Simulation summary

formula; symmetry; case; functional; remark; result
ordered Hg0.5Cd0.5Se; No. 156; -; GGA-PBE; -; "second-order elastic constant C44 11.66 GPa; Poisson's ratio from the Hill-averaged bulk and shear moduli 0.358; longitudinal wave velocity of the polycrystalline aggregate 3.113 km s⁻¹; polycrystalline transverse sound velocity 1.463 km s⁻¹; Debye temperature from elastic constants 156.8 K"
SnPbHg2S4; No. 65; -; r²SCAN; -; average volume per atom 23.0 A^3/atom
InSbO2S2; No. 65; -; MACE-MPA-0 (machine-learned potential); -; average volume per atom 18.5 A^3/atom
ScBN2; No. 31; -; LDA; -; mh* (harmonic average over directions) 0.480 m_0
SbB5N6; No. 155; using the AlB5N6 cell parameters; PBE+D3(BJ); -; "mean distance to the closest neighbouring atom 1.476 Å; average distance from the Sb site to its 3 nearest neighbors 1.988 Å"
NiZrGe2; No. 71; -; GGA-PBE; -; "crystal density 7.139 g/cm³; mean distance to the closest neighbouring atom 2.476 Å; cell length a 3.992 Å; lattice constant b 5.421 Å; cell length c 6.345 Å; average distance from the Ni site to its 4 nearest neighbors 2.394 Å"
AlAgTl4H8; No. 65; -; GGA-PBE; -; "crystal density 6.189 g/cm³; mean distance to the closest neighbouring atom 1.991 Å; cell length a 7.973 Å; lattice constant b 8.282 Å; cell length c 7.805 Å; average distance from the Al site to its 4 nearest neighbors 1.709 Å"
LiKTe; No. 129; -1.5% (001) biaxial strain; r2SCAN+D3(BJ); -; "total energy per atom referenced to zero strain 1.775 meV per atom; average in-plane stress (tensile positive) -0.647 GPa"
BaPbHf2O6; P4/mmm; at 5 GPa; GLLB-SC; doubtful; mh* (harmonic average over directions) 1.515 m_0
zirconium nitride (ZrN); No. 194; -; WC; -; N(E) within ~0.2 eV of EF 0.267 states/eV per atom
Zn2Ni2RhC2; No. 55; -; GGA-PBE; -; "cell length a 6.787 Å; lattice constant b 8.711 Å; cell length c 2.820 Å"
ZrSi5N8; No. 166; -; GFN1-xTB (tight binding); -; lowest zone-center optical phonon frequency (negative if imaginary) 154.2 cm-1
Mg2AsO5; No. 58; -3% uniaxial strain parallel to [010]; GGA-PBEsol; -; "maximum distance from As to its first-shell neighbors 1.711 Å; mean transverse strain ε_trans 0.790 %"
Ti2ZrPb3O9; No. 6; -1.5% uniaxial strain parallel to [010]; GGA-PBEsol; -; "total energy per atom referenced to zero strain 1.355 meV per atom; uniaxial normal stress (compression negative) -2.073 GPa"
CoBaOSe; No. 63; -; GGA-PBE; -; "cell length a 4.128 Å; lattice constant b 12.98 Å; cell length c 6.215 Å; crystal density 5.809 g/cm³; mean distance to the closest neighbouring atom 2.307 Å"
HfCu; P-6m2; -; SCAN; -; average volume per atom 16.8 A^3/atom